Calculated properties

Compound; Space group; System; Theory; Remark; Result
Sr2La2Mg2TaSbO12; R3, rhombohedral; (11-20) facet; r2SCAN; -; surface energy 1.39 J/m2
Y5CSe4; I4/m, tetragonal; -; r2SCAN; -; "density 5.67 g/cm³; energy above competing phases 29 meV/atom; cohesive energy 5.61 eV/atom; states at Fermi level 0.43 per eV per atom"
Cu3MoAsSe3; Pma2, orthorhombic; (120) facet; r2SCAN; -; surface energy 0.53 J/m2
La2CoO4; I4/mmm, tetragonal; -; r2SCAN; -; calculated band gap 1.39 eV
SnTa3S6; P63/mcm; -; r2SCAN; -; bulk modulus 70 GPa
CaHf3O7; R-3m, rhombohedral; (10-11) facet; r2SCAN; -; ionization potential 6.32 eV
MgCd2BeS4; I-4, tetragonal; (102) facet; r2SCAN+rVV10; -; surface energy 0.67 J/m2
Th13N14; R-3m, rhombohedral; -; r2SCAN; -; bulk modulus 177 GPa
Cs2Ca2BiSb; P4mm, tetragonal; -; HSE06; -; "calculated least direct gap 2.08 eV; calculated band gap with spin-orbit coupling 1.58 eV"
CrGe3Te5; P3m1, trigonal; -; r2SCAN+rVV10; the magnetic order is undecided; magnetic moment 0.00 μB/atom
Hg3BeS4; I-42m; -; r2SCAN; -; "binding energy of a hydrogen-like donor 4.3 meV; orbital radius of a hydrogen-like donor 86.0 Å; static permittivity that screens a point charge 19.3"
silver metagermanate (Ag2GeO3); I4/m, tetragonal; -; r2SCAN; -; magnetic moment 0.00 μB/atom
Nb2B3; Cmcm, orthorhombic; -; r2SCAN; -; formation energy -0.82 eV/atom
Mg2ScSbO6; R-3, rhombohedral; -; HSE06; -; calculated band gap 5.75 eV
Nb4Al4Si7C14; P3m1; -; r2SCAN; -; "density 4.44 g/cm³; energy above competing phases 58 meV/atom; cohesive energy 6.50 eV/atom; states at Fermi level 0.05 per eV per atom"
GaAl3Te6; P21; -; DD-r2SCANH with spin-orbit coupling; -; calculated band gap 2.14 eV